Computed values

Sn2Ag3Li3 (No. 25) | r2SCAN meta-GGA | density of states within about 0.2 eV of the Fermi energy: 0.251 states/eV per atom
Ni2PtPd (No. 65) | EAM (force field) | bulk modulus B0: 198 GPa
Zn7MgO8 (No. 6), uniaxial strain ∥ [010]: +1.6% | GGA-PBE | theoretical Eg (direct): 0.958 eV
SiGe3 (No. 63) | HSE06 hybrid DFT | theoretical energy band gap: 0.76 eV
Ti2TaC2N (No. 164) | PW91 (remark: doubtful: it includes the strain energy of another functional's geometry) | formation energy: -1.13 eV atom⁻¹
BiFeSrBaO6 (No. 216), (001) in-plane biaxial strain of +2.4% | GGA-PBEsol (remark: not the ground state; doubtful) | density of states within about 0.2 eV of the Fermi energy: 0.098 states/eV per atom | electron spin polarization in an energy window around EF: -65.77 %
PtFeLaGe2 (No. 119) | MACE-MPA-0 (machine-learned potential) | softest optical mode frequency at q = 0 (negative if unstable): 76.59 1/cm
WO3 (P-421m) | GGA-PBE (remark: doubtful) | direction-averaged hole mass mh (harmonic mean): 1.726 mₑ
KMnS2 (C2/c), +1.6% uniaxial strain along [100] | GGA-PBE | average volume per atom: 25.1 Å³ per atom
Cr4MgCaO8 (No. 59) | PBE+U | magnetization M: 0.00 μ_B/atom
delafossite CuYO2 (No. 166), +1% [0001] uniaxial strain, lateral dimensions fixed | PBE+U | theoretical energy band gap: 3.08 eV; vs observed: unstrained CuYO2 (phase not stated): optical gap 3.5 eV
InAlO3 (No. 194) | GGA-PBEsol | electron band mass: 0.27 mₑ
GeSi2N4 (No. 11), 15 GPa | GGA-PBEsol | electron band mass: 0.49 mₑ
CdTeMoO6, atomically thin sheet, under an in-plane biaxial strain of +1.5% | PET-OMat-S+D3(BJ) (machine-learned potential) | strain-induced change in total energy: 3.174 meV per atom | mean normal membrane stress (tension positive): 2.105 N/m
HZO (HfZrO4) (No. 7), +1% [001] uniaxial strain, lateral dimensions fixed | GGA-PBE | ⟨dNN⟩: 2.071 Å | distance from hafnium to the closest atom in its first coordination shell: 2.045 Å | longest Hf–neighbour distance in the first coordination sphere: 2.309 Å
NiCoFe2 (No. 123) | rSCAN | magnetization M: 2.13 μ_B/atom
SnZrSSe3 (No. 156), (0001) in-plane biaxial strain of +1% | CHGNet 0.3.0+D3(BJ) (machine-learned potential) | strain-induced change in total energy: 0.762 meV per atom | direction-averaged in-plane stress σip (positive for tension): 0.537 GPa
β-LiAl (Fd-3m), +3% uniaxial strain along [001] | TPSS | average volume per atom: 15.9 Å³ per atom
Ge5Si (No. 44) | HSE06@PBE | theoretical energy band gap: 0.92 eV
MoTi3S2Se6 (No. 156) | rev-vdW-DF2 | formation energy: -1.00 eV atom⁻¹
VTa3O10 (No. 6), (001) in-plane biaxial strain of +1.6% | PET-OMat-S+D3(BJ) (machine-learned potential) | average volume per atom: 13.8 Å³ per atom
V2CoSe4 (No. 12), uniaxial strain ∥ [100]: +2% | DFT-LDA | density of states within about 0.2 eV of the Fermi energy: 0.798 states/eV per atom | strain-induced change in total energy: 3.566 meV per atom | applied uniaxial stress (σ > 0 for tension): 3.468 GPa
bismuth sulfide (Bi2S3) (No. 166), +1.5% biaxial strain parallel to (0001), zero out-of-plane strain | r²SCAN+D3(BJ) | ⟨dNN⟩: 2.788 Å | distance from bismuth to the closest atom in its first coordination shell: 2.737 Å | longest Bi–neighbour distance in the first coordination sphere: 2.991 Å
In5NP2As2 (No. 160) | GGA-PBE | formation energy: -0.05 eV atom⁻¹